a parallel-plate capacitor of wurtzite-type Al0.75Y0.25N(0001) with both W(110) plates grounded (8 cation planes thick, ordered alloy with zigzag chains of the rarer cation, bcc W strained to fit the film, single domain, planes counted from the interface that the polarization points away from) was studied in r2SCAN+rVV10 (remark: not checked against measurements; the electrode is strained by up to 5.4%; an interface reacted), where its density of states at the Fermi level in cation plane 1 equals 0.044 per eV per cation, its density of states at the Fermi level in cation plane 2 equals 0.0028 per eV per cation, its density of states at the Fermi level in cation plane 3 equals 0.00048 per eV per cation, its density of states at the Fermi level in cation plane 4 equals 7.3e-05 per eV per cation, its density of states at the Fermi level in cation plane 5 equals 0.00013 per eV per cation and its density of states at the Fermi level in cation plane 6 equals 0.0014 per eV per cation. the short-circuited Ru/wz-Al0.67Sc0.33N/Ru heterostructure with all layers (0001)-oriented (8 cation planes thick, ordered alloy with zigzag chains of the rarer cation, hcp Ru strained to fit the film, abrupt single-domain model, with 1/3 N removed for each outermost cation at its top interface, polarized toward the top interface, planes counted from the interface that the polarization points away from) was studied in r2SCAN+rVV10 (remark: not checked against measurements), where its density of states at the Fermi level in cation plane 1 equals 0.029 per eV per cation, its density of states at the Fermi level in cation plane 2 equals 0.0031 per eV per cation, its density of states at the Fermi level in cation plane 3 equals 0.00044 per eV per cation, its density of states at the Fermi level in cation plane 4 equals 0.00011 per eV per cation, its density of states at the Fermi level in cation plane 5 equals 0.00047 per eV per cation and its density of states at the Fermi level in cation plane 6 equals 0.0021 per eV per cation. t-KNbO3(001) (space group P4mm) between Ir-terminated IrAl(001) electrodes in short circuit (N = 16 cation planes, terminations NbO2 (bottom) and KO (top), IrAl electrodes, CsCl structure, in-plane lattice set by the film, sharp interfaces, single domain, P toward the top interface, planes indexed from the interface that P points away from) was studied in r2SCAN+rVV10 (remark: not checked against measurements; the electrode is strained by up to 6.1%), where its density of states at the Fermi level in cation plane 1 equals 0.34 per eV per cation, its density of states at the Fermi level in cation plane 2 equals 0.0052 per eV per cation, its density of states at the Fermi level in cation plane 3 equals 0.024 per eV per cation, its density of states at the Fermi level in cation plane 4 equals 0.00047 per eV per cation, its density of states at the Fermi level in cation plane 5 equals 0.0036 per eV per cation and its density of states at the Fermi level in cation plane 6 equals 6.6e-05 per eV per cation. a parallel-plate capacitor of wurtzite-type Al0.67Sc0.33N(0001) with both Mo(110) plates grounded (8 cation planes thick, ordered alloy with zigzag chains of the rarer cation, bcc Mo strained to fit the film, abrupt single-domain model, with Nb in place of the metal of the electrode's first plane at its top interface, polarized toward the top interface, planes counted from the interface that the polarization points away from) was studied in r2SCAN+rVV10 (remark: not checked against measurements), where its density of states at the Fermi level in cation plane 1 equals 0.041 per eV per cation, its density of states at the Fermi level in cation plane 2 equals 0.0043 per eV per cation, its density of states at the Fermi level in cation plane 3 equals 0.00057 per eV per cation, its density of states at the Fermi level in cation plane 4 equals 7.7e-05 per eV per cation, its density of states at the Fermi level in cation plane 5 equals 0.00020 per eV per cation and its density of states at the Fermi level in cation plane 6 equals 0.0010 per eV per cation. Within r2SCAN+rVV10, a parallel-plate capacitor of wurtzite-type AlN(0001) with both Al(111) plates grounded (8 cation planes thick, fcc Al strained to fit the film, abrupt single-domain model, polarized from bottom to top, with one N vacancy in the outermost layer at the bottom interface, one per 58 Å², neutral cell, planes counted from the interface that the polarization points away from) (remark: not checked against measurements; an electrode reconstructed) is found to have a density of states at the Fermi level in cation plane 1 of 0.0048 per eV per cation, a density of states at the Fermi level in cation plane 2 of 0.00043 per eV per cation, a density of states at the Fermi level in cation plane 3 of 4.3e-05 per eV per cation, a density of states at the Fermi level in cation plane 4 of 7.4e-06 per eV per cation, a density of states at the Fermi level in cation plane 5 of 3.7e-05 per eV per cation and a density of states at the Fermi level in cation plane 6 of 0.00028 per eV per cation. (0001)-oriented wurtzite AlN between short-circuited (110)-oriented RhAl electrodes (8 cation planes thick, CsCl-type RhAl strained to fit the film, abrupt single-domain model, polarized from bottom to top, with one N moved from the film's outermost layer into the electrode at the top interface, one per 83 Å², neutral cell, planes counted from the interface that the polarization points away from) was studied in r2SCAN+rVV10 (remark: not checked against measurements; the electrode is strained by up to 6.4%), where its density of states at the Fermi level in cation plane 1 equals 0.0051 per eV per cation, its density of states at the Fermi level in cation plane 2 equals 0.00090 per eV per cation, its density of states at the Fermi level in cation plane 3 equals 8.6e-05 per eV per cation, its density of states at the Fermi level in cation plane 4 equals 1.5e-05 per eV per cation, its density of states at the Fermi level in cation plane 5 equals 4.5e-05 per eV per cation and its density of states at the Fermi level in cation plane 6 equals 0.00048 per eV per cation. Within r2SCAN+rVV10, (100)-oriented t-ZrO2 (P42/nmc) between two platinum (110) electrodes shorted together (8 cation planes thick, clamped to the polar phase's lattice, pseudocubic indices, fourfold axis in the plane along the polar phase's long axis, fcc Pt strained to fit the film, abrupt single-domain model, planes counted from an interface, mean of both sides) (remark: not checked against measurements; the electrode is strained by up to 5.3%; an electrode reconstructed) is found to have a density of states at the Fermi level in cation plane 1 of 0.0355 per eV per cation, a density of states at the Fermi level in cation plane 2 of 0.0022 per eV per cation, a density of states at the Fermi level in cation plane 3 of 0.00019 per eV per cation and a density of states at the Fermi level in cation plane 4 of 1.95e-05 per eV per cation. a shorted capacitor of polar (Pca21) Hf0.5Zr0.5O2 (001) between Si-ended CoSi2(001) electrodes (8 cation planes thick, ordered alloy, fluorite-type CoSi2 strained to fit the film, abrupt single-domain model, polarization counted from cubic fluorite, with 1 O added for each outermost cation at its top interface, polarized away from the top interface, planes counted from the interface that the polarization points away from) was studied in r2SCAN+rVV10 (remark: not checked against measurements; the electrode is strained by up to 5.1%), where its density of states at the Fermi level in cation plane 1 equals 0.015 per eV per cation, its density of states at the Fermi level in cation plane 2 equals 0.0010 per eV per cation, its density of states at the Fermi level in cation plane 3 equals 9.3e-05 per eV per cation, its density of states at the Fermi level in cation plane 4 equals 1.3e-05 per eV per cation, its density of states at the Fermi level in cation plane 5 equals 2.1e-05 per eV per cation and its density of states at the Fermi level in cation plane 6 equals 0.00026 per eV per cation.